Calculated properties

At the r²SCAN+rVV10 level, Zr3S (P6322) shows a volume per atom of 22 Å³/atom.
According to r2SCAN meta-GGA, Ti₂VSi₃ (No. 38) has a volume per atom of 14 Å³/atom.